DFT results

When the (110) surface of B2CS (space group I-42d) (7.3 Å film) is calculated with HSEsol, the calculated smallest valence-to-conduction band gap at the same k-point is 1.668 eV.

When the (010) Cs2Zn2STe2 surface (space group C2/m) (film 11.0 angstroms in thickness) is calculated with HSEsol, the IP is 4.94 eV.

We ran HSE06 hybrid DFT on the (100) surface of CoTi2Ge2 (space group P4/mbm) (12.1 Å film) and found that its calculated energy gap is 0.00 eV.

We ran HSE06 hybrid DFT on the (110) TiV2Ru surface (space group F-43m) (film 10.6 angstroms in thickness) and found that its calculated energy gap is 0.00 eV.